First-principles data

Hf2ZrSSe5 (P3m1), +1.6% biaxial strain in the (0001) plane by MACE-MPA-0+D3(BJ) (machine-learned potential) (remark: without LO-TO splitting) -> top zone-centre optical mode 292 cm-1
Sn2Mn4CN (P-3m1, No. 164) by PET-OMat-S (machine-learned potential) -> bulk modulus B0 131 GPa
SnGaCo2 (P4/mmm, No. 123), pressurized to 9 GPa by DFT (LDA) (remark: doubtful: the average over energy may be far from the value at the Fermi level itself, and can even change the other way) -> electronic DOS in a window of about ±0.2 eV centered on the Fermi energy 0.471 states/eV per atom, spin polarization ratio near the Fermi energy 13.03 %
ordered Ge0.5Sn0.5N (R-3m, No. 166), pressurized to 7.5 GPa by r2SCAN+rVV10 -> cell volume per atom 12.3 A^3/atom
L10 CuNi, under uniaxial strain of -0.5% in the [110] direction by DFT-PBEsol (remark: doubtful) -> electronic DOS in a window of about ±0.2 eV centered on the Fermi energy 1.136 states/eV per atom
gallium antimonide (P63mc, No. 186), lattice parameters set to InSb values by DFT-PBEsol (remark: doubtful) -> shear modulus (VRH average) 21.82 GPa, Young's modulus (Voigt–Reuss–Hill average) 45.94 GPa, c11 48.15 GPa, c12 2.46 GPa, c13 0.13 GPa, c33 52.38 GPa; vs measured: unstrained GaSb (cubic, F-43m): Young's modulus 76 GPa (298 K); unstrained GaSb (zincblende, F-43m): shear modulus 35.4 GPa (isotropic polycrystal average)
ordered Ba0.5Sr0.5Sn0.75Si1.25 (Cm, No. 8), (001)-plane biaxial strain: -1% by MACE-MPA-0 (machine-learned potential) -> cell volume per atom 27.8 A^3/atom
GaIn3NAs3 (Pm, No. 6) by PET-OMAD-S (machine-learned potential) -> bulk modulus B0 67 GPa
ReMoS4, freestanding sheet, biaxial strain ε∥ = +1% by PBE+SOC -> electronic DOS in a window of about ±0.2 eV centered on the Fermi energy 0.586 states/eV per atom
BaSnF4 (P4/nmm), +3% uniaxial strain along [110], other dimensions held by PET-OMat-S+D3(BJ) (machine-learned potential) -> E_strained − E_unstrained 2.887 meV atom⁻¹, stress along the uniaxial loading direction (positive for tension) 1.712 GPa
SrFe9Ge4 (I4/mcm) by DFT-PBE -> cell parameter a 8.131 Å, c 11.93 Å
Pt2VSe4Te2 (C2/m, No. 12), under uniaxial strain of +1.6% in the [010] direction by PBE+D3(BJ) -> largest Se–ligand distance in the first coordination shell 2.577 Å, average Poisson strain -0.614 %